Calculated properties

Within r²SCAN, the vacancy-W pair (V_Zn–W_In) in GaInO₄Zn (space group P2/m, monoclinic) (Ga/Zn row ordering, q = +1, In site with 6 In–O bonds of 2.17–2.23 Å) is found to have an average net Bader charge of 2 oxygen atoms at a distance of 3.1 Å from the defect centre of -1.27 e, an O Bader charge (one atom, 3.2 Å from the defect center) of -1.27 e, an O Bader charge (one atom, 3.6 Å from the defect center) of -1.25 e, an O Bader charge (one atom, 3.7 Å from the defect center) of -1.28 e, an O Bader charge (one atom, 4.1 Å from the defect center) of -1.30 e and an O Bader charge (one atom, 4.2 Å from the defect center) of -1.30 e. MoO2Cl2 adsorbed on a full inhibitor layer of tris(dimethylamino)(methyl)silane (bound by SiMe(NMe2)3 + H* → SiC5H15N2* + C2H7N; 1.8 per nm²), less one molecule per cell, on non-crystalline Al₂O₃ with 7.2 surface OH groups per square nanometer (1.11 nm² surface unit cell) was studied in r2SCAN+rVV10 (remark: not checked against measurements; one patch of a glass that a learned potential made; the slab has a lower form), where its E_ads of the molecule (negative = bound) equals -1.53 eV. A Cl atom (bonded to 3 Mo of the surface) of reacted AlMe2Cl (split into C2H6Al (on Mo) and Cl (on Mo)) on pristine Mo(110) (surface coverage 0.89 nm⁻²) was studied in r2SCAN+rVV10 (remark: other products may be lower), where its shortest adsorbate–surface Cl–Mo distance equals 2.52 Å, its maximum bond length r_max(Cl–Mo_surf) equals 2.56 Å and its z coordinate relative to the highest non-hydrogen atom of the slab without adsorbate equals 1.9 Å. The reaction Si-H* + HfCl4 → Si-Cl* + HfHCl3 (ligand's swap with surface hydrogen) on H-saturated Si(100)-(2×1) dimer surface, one H per dimer atom (surface cell area 1.18 nm²) was studied in RPBE//r2SCAN+rVV10 (remark: not checked against measurements), where its E_ads before reaction (negative = bound) equals 0.41 eV, its energy of the separated products relative to the separated reactants equals 1.18 eV, its reaction energy ΔE, separated reactants → adsorbed products (before desorption) equals 1.46 eV and its desorption energy of the gaseous product equals -0.29 eV.